- KCd2Zn2P3 (space group R-3m, rhombohedral): HSE06 calculated direct band gap 0.24 eV, calculated E_gap with SO coupling 0.22 eV
- Mo3Al2N(210) surface (space group P4132, cubic): r2SCAN workfunction 4.2 eV
- HfSnO4 (space group P2/c): PBE0 calculated direct band gap 6.05 eV, mass density 8.29 g cm⁻³, E_hull (compound itself excluded from the hull) 28 meV atom⁻¹
- BaPb3Bi (space group R3m): r2SCAN compression modulus 26 GPa
- LaRhGe(001) surface (space group P4/nmm, tetragonal): r2SCAN+rVV10 specific surface energy 0.6 J/m^2
- Ca7Ga3N2 (space group Cmmm), (110) surface: r2SCAN+rVV10 workfunction 3.0 eV
- Mn2Co3Si (space group P-3m1, trigonal): r2SCAN mass density 7.87 g cm⁻³, E_hull (compound itself excluded from the hull) 24 meV atom⁻¹, cohesive energy 4.58 eV atom⁻¹, density of states at the Fermi energy 0.24 per eV per atom
- GdFe4B (space group P6/mmm), (21-30) surface: r2SCAN specific surface energy 2.2 J/m^2